Simulation summary

When oxygen at the [1-10] tilt Σ3 (112) symmetric coincidence-site-lattice grain boundary in BCC W (area per solute atom of 0.74 nm²) is calculated with r2SCAN (remark: this method missed its lab check), the minimum segregation energy over all sites, relative to an interstitial site in bulk W (negative if bound) is -1.77 eV.